First-principles data

BaAgSi (barium silver silicide) (P63/mmc); DFT (r2SCAN); enthalpy of formation: -0.33 eV atom⁻¹
Cu-In-Sn compound CuInSn (P4/nmm); DFT (PBEsol); enthalpy of formation: -0.04 eV atom⁻¹
MgRh6SiAs3 (P-6m2); DFT (PBEsol); enthalpy of formation: -0.66 eV atom⁻¹
Sr-Au-Al compound Sr3Au4Al2 (C2/m); DFT (PBEsol); enthalpy of formation: -0.67 eV atom⁻¹
PtPd8Sn2 (Immm); MACE-MPA-0 (machine-learned potential); enthalpy of formation: -0.33 eV atom⁻¹
In3Al2As5 (C2/m); DFT (PBEsol); enthalpy of formation: -0.12 eV atom⁻¹
La3CoGa3Ge2 (lanthanum cobalt gallium germanide) (P-62m); hybrid DFT (HSE06) (remark: doubtful: it includes the strain energy of another functional's geometry); enthalpy of formation: -0.71 eV atom⁻¹
Ag4Cl2IBr (I-4); PET-OMAD-S (machine-learned potential); enthalpy of formation: -0.36 eV atom⁻¹
Rh-Pt-In-Sn compound Rh2Pt4In5Sn3 (Pm); DFT (r2SCAN); enthalpy of formation: -0.47 eV atom⁻¹
TaNbWVS8 (Pmm2); SOGGA (remark: doubtful: it includes the strain energy of another functional's geometry); enthalpy of formation: -1.01 eV atom⁻¹
Ca2Sc2AlSe6 (calcium scandium aluminum selenide) (C2/m); r2SCAN+D3(BJ)-ATM; enthalpy of formation: -1.83 eV atom⁻¹
Sr-Ir-Pd compound Sr4IrPd (C2/c); DFT (r2SCAN); enthalpy of formation: -0.29 eV atom⁻¹
Cd2Hg3S3Se2 (Imm2); SOGGA (remark: doubtful: it includes the strain energy of another functional's geometry); enthalpy of formation: -0.31 eV atom⁻¹
CaLa2CBi (P4/mmm); BEEF-vdW (remark: doubtful: it includes the strain energy of another functional's geometry); enthalpy of formation: -0.52 eV atom⁻¹
Ag4In4Te3Se5 (P1); hybrid DFT (HSE06); enthalpy of formation: -0.49 eV atom⁻¹
In6GaN7 (indium gallium nitride) (I-4m2); hybrid DFT (HSE06); enthalpy of formation: 0.02 eV atom⁻¹
Ru-Ni compound RuNi4 (I4/m); DFT-LDA (remark: doubtful: it includes the strain energy of another functional's geometry); enthalpy of formation: 0.07 eV atom⁻¹
Co-Ag-Cu-Ru compound Co4Ag4Cu3Ru (Cm); hybrid DFT (HSE06) (remark: doubtful: it includes the strain energy of another functional's geometry); enthalpy of formation: 0.18 eV atom⁻¹
AgCuGa2Te2Se2 (C2); DFT (PBEsol); enthalpy of formation: -0.31 eV atom⁻¹
InAl4As2Sb3 (Cm); SevenNet-0+D3(BJ) (machine-learned potential); enthalpy of formation: -0.20 eV atom⁻¹
Co-Cu-Al compound CoCuAl12 (Cmmm); PET-OMat-S (machine-learned potential); enthalpy of formation: -0.10 eV atom⁻¹
LiMgRh8Zn2Ga4 (I4/mmm); DFT (r2SCAN); enthalpy of formation: -0.65 eV atom⁻¹
SnGe4STe2Se2 (Pm); DFT (r2SCAN) (remark: doubtful: it includes the strain energy of another functional's geometry); enthalpy of formation: -0.13 eV atom⁻¹
Sc2SbTe (R3m); DFT (r2SCAN); enthalpy of formation: -1.19 eV atom⁻¹
PdZn5 (Amm2); rev-vdW-DF2 (remark: doubtful: it includes the strain energy of another functional's geometry); enthalpy of formation: -0.18 eV atom⁻¹
Mg4Sc6HfZr (I4/mmm); r2SCAN+SOC; enthalpy of formation: -0.04 eV atom⁻¹
Ba3PbCu4Te8 (barium lead copper telluride) (I4mm); DFT (PBEsol); enthalpy of formation: -0.72 eV atom⁻¹
GaAlSb2 (Pmn21); DFT (r2SCAN); enthalpy of formation: -0.24 eV atom⁻¹
Co-Rh-Pt-Al compound Co3RhPt2Al8 (Cm); TM (remark: doubtful: it includes the strain energy of another functional's geometry); enthalpy of formation: -0.65 eV atom⁻¹
La6NbO12 (lanthanum niobium oxide) (R-3); r2SCAN+D3(BJ)-ATM; enthalpy of formation: -3.51 eV atom⁻¹
Ag-Cu compound Ag7Cu2 (R-3); r2SCAN+rVV10; enthalpy of formation: 0.08 eV atom⁻¹
Mg2MnI6 (magnesium manganese iodide) (P-31m); r2SCAN+rVV10; enthalpy of formation: -1.36 eV atom⁻¹